Calculated properties

According to BEEF-vdW, the (110) surface of Al₂PSb (I4̄2d, no. 122) (d_slab = 10.3 Å) (remark: doubtful: it includes the strain energy of another functional's geometry) has a specific surface energy of 0.76 J m⁻².
At the HISS level, the (110) surface of RbNa₂Bi (Fm3̄m, no. 225) (d_slab = 8.5 Å) (remark: doubtful: it includes the strain energy of another functional's geometry) shows a specific surface energy of 0.34 J m⁻².
According to EAM (force field), the (010) surface of TaW3Mo4 (Immm) (11.2 Å film) has a specific surface energy of 2.33 J m⁻².
According to PET-MAD-S 1.6 (machine-learned potential), the (110) surface of Tl₂Pb₂Se₃ (C2/m, no. 12) (d_slab = 4.1 Å) has a specific surface energy of 0.25 J m⁻².